First-principles data

According to transition-state theory on rev-vdW-DF2//r2SCAN+rVV10, the reaction O-H* + Ru(chd)(CO)3 → O-Ru(CO)3(chd·H)* (Ru(chd)(CO)3 = tricarbonyl(1,3-cyclohexadiene)ruthenium) at a full inhibitor layer of acetic acid (bound by AcOH + OH* → C2H3O2* + H2O; 3.4 per nm²) on a-SiO$_{2}$ with an OH site density of 4.1 sites/nm² (supercell area 1.45 nm², p$_{gas}$ = 10 Pa) (remark: not checked against measurements; one patch of a glass that a learned potential made; the product can fall back, so it assumes a further step that takes 1 s; the slab has a lower form; with estimated vibrations) has a log₁₀ of the net reaction rate per surface site (s⁻¹) at 150 °C, side reactions ignored of -33.6, a log₁₀ of the net reaction rate per surface site (s⁻¹) at 250 °C, side reactions ignored of -30.2 and a log₁₀ of the net reaction rate per surface site (s⁻¹) at 350 °C, side reactions ignored of -27.8.